Calculations on an oxygen vacancy in bromellite (beryllium oxide) (charge 0, atom: O with 4 Be at 1.64 to 1.66 Å, 2.7 Å from the defect) with r²SCAN ΔSCF (remark: such values missed their lab check) yield a binding-energy shift of the O 1s photoemission peak from its position in the defect-free material of -0.08 eV, an initial-state term of ΔEB(O 1s) (defective minus perfect crystal) of 0.05 eV and a final-state term of the O 1s CLS (referenced to the defect-free bulk) of -0.13 eV.

Calculations on an O atom (neighbours Zn at 1.95 Å (which has 3 O), In at 2.06 Å (4 O), In at 2.12 Å (5 O); 2.58 Å from the defect) at interstitial H (charge -1; as H on metal; nearest metals Zn at 1.6 Å, In at 2.1 Å, In at 2.3 Å, Zn at 2.6 Å and Zn at 3.1 Å) in amorphous In-Zn oxide (In:Zn = 1:1) with r²SCAN ΔSCF (remark: not checked against measurements; a learned potential made the glass; usually not the lowest form at this charge; includes a lasting rearrangement of the glass; without the cell's charged background, about 0.2 eV higher per unit of positive charge) yield an oxygen 1s core-level binding energy minus its mean value in the film without defects of -0.34 eV.

Calculations on an O atom (bonded to H, and to 3 Rh of the surface) of intact adsorbed OH on clean Rh(111) surface (adsorption density 1.01 nm⁻²) with RPBE ΔSCF on r²SCAN+rVV10 geometries (remark: not checked against measurements) yield a work-function-corrected O 1s binding energy shift vs. O with 2 bonded H neighbours in H2O vapour (Φ of the adsorbate-free surface added) of -3.62 eV.

With HSE06 ΔSCF on r²SCAN geometries, we obtain for an O atom (neighbours Ga at 2.01 Å (which has 5 O), In at 2.19 Å (5 O), In at 2.21 Å (6 O), Ga at 2.31 Å (4 O); 2.3 Å from the defect) at an O vacancy holding one H (charge +1; as H on metal; the missing O was bonded to 3 In and 1 Ga; nearest metals Ga at 1.8 Å, In at 2.3 Å, In at 2.4 Å, Ga at 3.2 Å and In at 3.3 Å) in amorphous ternary oxide containing indium and gallium in a mole ratio of 1 to 1 (remark: not checked against measurements; a learned potential made the glass; without the cell's charged background, about 0.2 eV higher per unit of positive charge) an oxygen 1s core-level binding energy minus its mean value in the film without defects of -0.13 eV.

Calculations on bismuth substituting for hafnium in monoclinic hafnia [#14] (charge -1, atom: O with 3 Hf at 2.11 to 2.20 Å and 1 Bi at 2.43 Å, 2.4 Å from the defect) with r²SCAN ΔSCF (remark: such values missed their lab check) yield an O 1s XPS chemical shift vs. the equivalent site in the defect-free crystal of -0.62 eV, an O 1s core-level binding energy shift relative to the average over O sites in the perfect crystal of -0.37 eV, an initial-state contribution to the O 1s core-level shift relative to the same site in the perfect crystal of -0.42 eV and a screening contribution to the O 1s binding-energy shift with respect to the corresponding site in the pristine crystal of -0.20 eV.

With r²SCAN ΔSCF, we obtain for an O atom (neighbours Ga at 1.82 Å (which has 4 O), Zn at 1.95 Å (4 O), In at 2.23 Å (5 O)) in amorphous indium gallium zinc oxide with an atomic ratio of In:Ga:Zn = 4:2:3 (quenched sample no. 2, free of defects) (remark: not checked against measurements; a learned potential made the glass) an oxygen 1s core-level binding energy minus its mean value in the film without defects of -0.02 eV.

Calculations on an O atom (bonded to 2 Si at 1.61 to 1.69 Å with an angle of 157°; 1.7 Å from the defect's centre; 0.1 Å into the amorphous SiO2 from the Si0.75Ge0.25/SiO2 interface at the channel's lower face) at a Si dangling bond (backed by two Ge and one O) (charge -1; at the Si0.75Ge0.25/SiO2 interface at the channel's lower face) in a stack of HfO2/SiO2 on Si0.75Ge0.25(001) strained to Si with r²SCAN ΔSCF on HSE06 geometries (remark: atoms' shifts narrowly missed their lab check; one small model of the interface; the alloy is an ordered stand-in) yield a ΔBE (O 1s, same atom, with defect minus without) of -0.99 eV.

Calculations on a hydrogen–vacancy defect pair (H_i–V_O) in beta-gallium(III) oxide [#12] (charge +1, on the O site with 3 Ga at 1.84 to 1.94 Å, atom: O with 4 Ga at 1.92 to 2.08 Å, 2.5 Å from the defect) with PBEsol ΔSCF on r²SCAN geometries (remark: such values missed their lab check; the H fills the vacancy) yield an O 1s XPS chemical shift vs. the equivalent site in the defect-free crystal of 0.68 eV and an O 1s core-level binding energy shift relative to the average over O sites in the perfect crystal of 0.79 eV.

Calculations on an O atom (neighbours Ga at 1.86 Å (which has 4 O), Ga at 1.87 Å (4 O), Ga at 2.05 Å (5 O), Zn at 2.17 Å (4 O)) in non-crystalline InGaZnO4 (quenched sample no. 7, free of defects) with r²SCAN ΔSCF (remark: not checked against measurements; a learned potential made the glass) yield an oxygen 1s core-level binding energy minus its mean value in the film without defects of 0.73 eV.

With HSE06 ΔSCF, we obtain for an O atom (bonded to 2 Si at 1.60 to 1.64 Å with an angle of 146°; 3.2 Å from the defect's centre; 0.8 Å into the amorphous SiO2 from the interface) at a Si dangling bond (backed by two Si and one Ge, a model of the Pb1 centre) (charge -1; 0.7 Å into the Si0.75Ge0.25 from the interface) in a stack of SiO2-capped Si0.75Ge0.25(001) pseudomorphically strained to silicon (remark: atoms' shifts narrowly missed their lab check; one small model of the interface; the alloy is an ordered stand-in) a ΔBE (O 1s, same atom, with defect minus without) of -0.74 eV.

With PBEsol ΔSCF on r²SCAN geometries, we obtain for an O atom (bonded to 3 Hf at 2.09 to 2.15 Å; 1.9 Å from the defect's centre; 4.3 Å into the amorphous HfO2 from the electrode's outer plane) at an O vacancy (3.8 Å into the amorphous HfO2 from the electrode's outer plane) in a stack of amorphous HfO2 between TaN(001) electrodes with 4.8 more O per nm² (remark: atoms' shifts narrowly missed their lab check; one small model of the interface; the stack has a lower, rebuilt form) a ΔBE (O 1s, same atom, with defect minus without) of 0.36 eV, an initial-state component of the O 1s CLS vs. the same atom in the defect-free cell of 0.42 eV and a final-state (screening) contribution to the O 1s binding energy shift relative to the same atom in the defect-free structure of -0.06 eV.

With PBEsol ΔSCF on r²SCAN+rVV10 geometries, we obtain for an O atom (in CO; bonded to C) of reacted Cr(CO)6 (split into C5CrO5 (on Ni and Si) and CO (on Ni)) on bare Pnma-NiSi(010) (shortest cell edge along b) (adsorption density 0.89 nm⁻²) (remark: not checked against measurements; the thin slab distorts; the surface is metastable, as it has a lower form; other products may be lower) an O 1s binding energy plus the adsorbate-free surface's work function minus the 1s binding energy of O bonded to C in gaseous Cr(CO)6 of -2.48 eV.

With HSE06 ΔSCF on r²SCAN geometries, we obtain for an O atom (neighbours Ga at 1.83 Å (which has 4 O), Zn at 1.92 Å (4 O), Zn at 1.92 Å (4 O); 3.5 Å from the defect) at an O vacancy (charge 0; the missing O was bonded to 2 In and 1 Ga; nearest metals Ga at 1.6 Å, In at 1.7 Å, In at 2.2 Å, Zn at 2.7 Å and Ga at 2.7 Å) in amorphous indium gallium zinc oxide with an atomic ratio of In:Ga:Zn = 1:3:2 (remark: not checked against measurements; a learned potential made the glass) an oxygen 1s core-level binding energy minus its mean value in the film without defects of -0.35 eV.

Calculations on a magnesium–carbon defect pair (Mg_Si–C_Si) in α-quartz silica (charge -2, atom: O with 1 C at 1.28 Å and 1 Mg at 1.93 Å, 1.3 Å from the defect) with PBEsol ΔSCF on r²SCAN geometries (remark: such values missed their lab check) yield a binding-energy shift of the O 1s photoemission peak from its position in the defect-free material of -3.06 eV.

With PBEsol ΔSCF on HSE06 geometries, we obtain for an O atom (bonded to 4 Al at 1.80 to 2.25 Å; 4.6 Å from the defect's centre; 1.3 Å into the amorphous Al2O3 from the interface) at an O vacancy (charge 0; 0.5 Å into the amorphous SiO2 from the interface) in a stack of non-crystalline Al2O3 layer over a non-crystalline SiO2 underlayer (remark: atoms' shifts narrowly missed their lab check; one small model of the interface) a ΔBE (O 1s, same atom, with defect minus without) of 0.10 eV, an initial-state component of the O 1s CLS vs. the same atom in the defect-free cell of 0.09 eV and a final-state (screening) contribution to the O 1s binding energy shift relative to the same atom in the defect-free structure of 0.01 eV.

Calculations on an O atom (in ClMoO2; bonded to Mo; one of 2 alike) of the adsorbed product of the step O-H* + MoO2Cl2 → O-MoO2Cl* + HCl on GaAs(110) with 1 ML of OH on Ga and 1 ML of H on As (1 ML = one per top-layer atom of that element) (adsorption density 0.74 nm⁻²) with PBEsol ΔSCF on r²SCAN+rVV10 geometries (remark: not checked against measurements; the surface is metastable, as it has a lower form; the product may have lower forms; less sure, as electrons probably drifted into a level that the hole pulls down) yield an O 1s core-level shift with respect to Mo-bound O in gaseous MoO2Cl2 of -2.71 eV.

Calculations on an O atom (bonded to C, and to Zr of the surface) of intact adsorbed Mo(CO)6 on hydroxylated m-ZrO2(-111) at a bridging OH coverage of 4.5 nm⁻² (adsorption density 0.75 nm⁻²) with PBEsol ΔSCF on r²SCAN+rVV10 geometries (remark: not checked against measurements) yield a core-level O 1s binding-energy shift (relative to O bonded to C in gaseous hexacarbonylmolybdenum) of -0.74 eV.

With HSE06 ΔSCF, we obtain for an O atom (bonded to 2 Si at 1.61 to 1.72 Å with an angle of 146°; 3.3 Å from the defect's centre; 0.8 Å into the Si from the interface) at interstitial H (charge -1; 3.1 Å into the Si from the interface) in a stack of (001)Si/SiO2 structure (model no. 2) (remark: atoms' shifts narrowly missed their lab check; one small model of the interface; includes this model's interface dipole) a ΔBE(O 1s) vs. the interior mean of defect-free amorphous SiO2 of -2.43 eV.

With r²SCAN ΔSCF on HSE06 geometries, we obtain for an O atom (bonded to 2 In at 1.97 to 2.01 Å and 1 Zn at 1.98 Å; 3.7 Å from the defect's centre; 1.0 Å into the amorphous InGaZnO4 from the interface) at an O vacancy with added H (charge +2; spin moment 1 μB; 1.4 Å into the amorphous InGaZnO4 from the interface) in a stack of non-crystalline SiO2 layer over a non-crystalline InGaZnO4 underlayer (remark: atoms' shifts narrowly missed their lab check; one small model of the interface; the mean of any spin-split line; includes a wider rearrangement of the stack; atoms move off their sites; the passivant doesn't stay bonded at the defect) a ΔBE(O 1s) vs. the interior mean of defect-free amorphous InGaZnO4 of 0.21 eV.

With HSE06 ΔSCF on r²SCAN geometries, we obtain for an O atom (neighbours Zn at 2.01 Å (which has 5 O), In at 2.17 Å (5 O), In at 2.23 Å (6 O), In at 2.31 Å (6 O); 3.99 Å from the defect) at interstitial H (charge -1; as H on metal; nearest metals In at 2.0 Å, In at 2.0 Å, In at 2.7 Å, In at 3.1 Å and In at 3.2 Å) in amorphous ternary oxide containing indium and zinc in a mole ratio of 5 to 1 (remark: not checked against measurements; a learned potential made the glass; usually not the lowest form at this charge; includes a lasting rearrangement of the glass; without the cell's charged background, about 0.2 eV higher per unit of positive charge) an oxygen 1s core-level binding energy minus its mean value in the film without defects of -0.51 eV.

With r²SCAN ΔSCF on HSE06 geometries, we obtain for an O atom (bonded to 2 Si at 1.61 to 1.63 Å with an angle of 126°; 3.3 Å from the defect's centre; 5.4 Å into the amorphous Si4O5N2 from the interface) at a Si dangling bond (backed by two N and one O) with added F (charge 0; 2.4 Å into the amorphous Si4O5N2 from the interface) in a stack of Si4O5N2-on-silicon system with (001) substrate orientation (remark: atoms' shifts narrowly missed their lab check; one small model of the interface) a ΔBE(O 1s) vs. the interior mean of defect-free amorphous Si4O5N2 of -0.19 eV.

With HSE06 ΔSCF on r²SCAN geometries, we obtain for an oxygen–hydrogen defect pair (O_i–H_i) in c-silicon (charge -1, atom: O with 2 Si at 1.60 to 1.68 Å, part of the defect) (remark: such values missed their lab check; one k-point can split like atoms by about 0.3 eV) an O 1s XPS chemical shift vs. interstitial O (q = 0) of -1.01 eV.

With HSE06 ΔSCF on r²SCAN geometries, we obtain for an O atom (neighbours Ga at 1.83 Å (which has 4 O), Ga at 1.87 Å (5 O), Ga at 2.01 Å (6 O)) in amorphous indium gallium zinc oxide with an atomic ratio of In:Ga:Zn = 1:4:1 (quenched sample no. 2, free of defects) (remark: not checked against measurements; a learned potential made the glass) an oxygen 1s core-level binding energy minus its mean value in the film without defects of -0.21 eV.

With HSE06 ΔSCF, we obtain for an O atom (bonded to 1 H at 0.96 Å and 2 Al at 1.79 to 1.81 Å; bonded to the added H; 4.3 Å into the amorphous Al2O3 from the interface) at an O vacancy with added 2 H (charge +2; 1.4 Å into the amorphous Al2O3 from the interface) in a stack of non-crystalline Al2O3 layer over a non-crystalline InGaZn4O7 underlayer (remark: atoms' shifts narrowly missed their lab check; one small model of the interface; includes a wider rearrangement of the stack; includes this model's interface dipole) a ΔBE(O 1s) vs. the interior mean of defect-free amorphous InGaZn4O7 of 2.35 eV.

Calculations on an O atom (bonded to 2 Si at 1.60 to 1.61 Å with an angle of 139°; 5.6 Å into the amorphous SiO2 from the interface) in a stack of a-SiO2/β-Ga2O3(-201) with HSE06 ΔSCF (remark: atoms' shifts narrowly missed their lab check; one small model of the interface; includes this model's interface dipole) yield an O 1s CLS vs. the average BE in the β-Ga2O3 interior of 1.45 eV.

Calculations on an O atom (bonded to 4 Al at 1.92 to 1.98 Å; 3.5 Å into the amorphous Al2O3 from the interface) in a stack of amorphous Al2O3 on β-Ga2O3(-201) with HSE06 ΔSCF (remark: atoms' shifts narrowly missed their lab check; one small model of the interface; the glass has partly ordered; includes this model's interface dipole) yield an O 1s CLS vs. the average BE in the β-Ga2O3 interior of -0.53 eV.

Calculations on an O atom (bonded to C and Si, and to 2 Mo of the surface) of intact adsorbed Si(OEt)4 on bare Mo(110) (coverage 0.89 per nm²) with r²SCAN ΔSCF on r²SCAN+rVV10 geometries (remark: not checked against measurements; partly dissociated, with a bond stretched by over 18%) yield a core-level O 1s binding-energy shift (relative to O bonded to C and Si in gaseous Si(OEt)4, after adding the adsorbate-free surface's work function) of -0.92 eV, an initial-state part of the O 1s shift (relative to O bonded to C and Si in gaseous Si(OEt)4, after adding the adsorbate-free surface's work function) of 2.33 eV and a final-state (screening) part of the O 1s shift (relative to O bonded to C and Si in gaseous Si(OEt)4, after adding the adsorbate-free surface's work function) of -3.25 eV.

Calculations on an O atom (bonded to 3 Si at 1.80 to 1.86 Å; 4.7 Å from the defect's centre; 4.7 Å into the amorphous SiO2 from the interface) at an O vacancy (charge +2; 4.6 Å into the amorphous SiO2 from the interface) in a stack of amorphous SiO2 with an orthorhombic Hf0.5Zr0.5O2(100) overlayer with HSE06 ΔSCF (remark: atoms' shifts narrowly missed their lab check; one small model of the interface; the alloy is an ordered stand-in; atoms move off their sites; includes this model's interface dipole; not converged with the cell's size) yield a core-level O 1s binding-energy shift (relative to the mean line inside the orthorhombic Hf0.5Zr0.5O2 without the defect) of 4.43 eV.

Calculations on an O atom (bonded to 1 Al at 1.82 Å and 2 Zr at 2.05 to 2.18 Å; 1.7 Å from the defect's centre; 1.3 Å into the amorphous ZrO2 from the interface) at an O vacancy (charge +1; spin moment 1 μB; 1.7 Å into the amorphous ZrO2 from the interface) in a stack of amorphous ZrO2 on amorphous Al2O3 with HSE06 ΔSCF (remark: atoms' shifts narrowly missed their lab check; one small model of the interface; the mean of any spin-split line; includes a wider rearrangement of the stack; the carrier is trapped on other atoms nearby) yield a ΔBE(O 1s) vs. the interior mean of defect-free amorphous ZrO2 of 0.33 eV.

Calculations on an O atom (bonded to 3 Al at 1.78 to 1.91 Å; 2.8 Å from the defect's centre; 4.1 Å into the amorphous Al2O3 from the interface) at an O vacancy (charge +2; 5.8 Å into the amorphous Al2O3 from the interface) in a stack of Al2O3/In0.5Ga0.5As(001) stack (cation-terminated substrate) with PBEsol ΔSCF on HSE06 geometries (remark: atoms' shifts narrowly missed their lab check; one small model of the interface; the alloy is an ordered stand-in; atoms move off their sites) yield a ΔBE(O 1s) vs. the interior mean of defect-free amorphous Al2O3 of -0.09 eV, an oxygen 1s chemical shift excluding final-state screening, referred to the average photoemission line inside the amorphous Al2O3 film without the defect of 0.21 eV and a ΔBE(O 1s), final-state component, w.r.t. avg. BE inside defect-free a-Al2O3 of -0.30 eV.

Calculations on an O atom (neighbours Zn at 1.97 Å (which has 4 O), Zn at 1.98 Å (4 O), Zn at 2.00 Å (3 O), In at 2.14 Å (5 O); 3.66 Å from the defect) at an O vacancy (charge 0; the missing O was bonded to 1 In and 3 Zn; nearest metals Zn at 1.6 Å, Zn at 1.7 Å, In at 2.2 Å, Zn at 2.6 Å and Zn at 3.1 Å) in amorphous ternary oxide containing indium and zinc in a mole ratio of 1 to 5 with r²SCAN ΔSCF (remark: not checked against measurements; a learned potential made the glass) yield an oxygen 1s core-level binding energy minus its mean value in the film without defects of 0.50 eV.

Calculations on a hydrogen–yttrium defect pair (H_i–Y_Zr) in HZO [#7] (polar orthorhombic phase, Hf and Zr in alternate (001) planes, charge 0, atom: O with 1 Hf at 2.06 Å, 1 Zr at 2.08 Å and 1 Y at 2.15 Å, 2.1 Å from the defect) with PBEsol ΔSCF on r²SCAN geometries (remark: such values missed their lab check) yield an O 1s XPS chemical shift vs. the equivalent site in the defect-free crystal of -0.28 eV and an O 1s core-level binding energy shift relative to the average over O sites in the perfect crystal of -0.50 eV.